When Pb3ZnSTe3 (Amm2) is calculated with PET-OMAD-S (machine-learned potential), the K$_{0}$ is 34 GPa.
We ran r²SCAN on Sn$_{2}$Si$_{4}$GeC (Pm, No. 6) and found that its volume per atom is 20.9 Å³/atom.
We ran GGA-PBEsol on Zr$_{8}$Ga$_{4}$CN$_{3}$ (P-3m1, No. 164) and found that its DOS near E$_{F}$ (about ±0.4 eV) is 0.346 states/eV per atom.
When CaCu$_{2}$As$_{2}$(11-20) (P-3m1, No. 164) (8.0 Å slab) is calculated with HSE06, the DOS near E$_{F}$ (about ±0.2 eV) is 0.437 states/eV per atom.
We ran r²SCAN on the (100) surface of CaNi2In2 (I4/mmm) (8.6 Å film) and found that its surface energy per unit area is 0.98 J m⁻².
When Ba$_{2}$SnGe(010) (Amm2, No. 38) (10.3 Å slab) is calculated with r2SCAN+rVV10, the calculated bandgap is 0.00 eV.
When Zn$_{3}$Cd$_{5}$SeTe$_{7}$ (Pmm2, No. 25) is calculated with mBJ (remark: doubtful), the extinction coefficient k at 589 nm is 0.089, the refractive index n (λ = 193 nm) is 1.929 and the extinction coefficient k at 193 nm is 2.137.
We ran MS0 on a neutral Sb vacancy in AgCu$_{2}$SbTe$_{4}$ (I-42m, No. 121) (40-atom supercell, referenced to the pure elements) (remark: doubtful: it includes the strain energy of another functional's geometry) and found that its energy of formation is 1.98 eV.
When Y$_{2}$Pd$_{3}$AgAl$_{4}$ (P-4m2, No. 115) is calculated with LAK, the DOS near E$_{F}$ (about ±0.4 eV) is 0.562 states/eV per atom.
When a neutral O interstitial in Ta4CoAl (P4/mcc) (24-atom cell) is calculated with GGA-PBEsol, the DOS near E$_{F}$ (about ±0.4 eV) is 0.801 states/eV per atom.
We ran HSE06 on W$_{2}$Ni$_{5}$Pt (C2, No. 5) (mid pair) (remark: doubtful: the average over energy may be far from the value at the Fermi level itself, and can even change the other way) and found that its DOS near E$_{F}$ (about ±0.4 eV) is 0.291 states/eV per atom.
We ran HSE06 on Sr4Pt2Cd6AlGa7 (I-42m) and found that its calculated bandgap is 0.00 eV.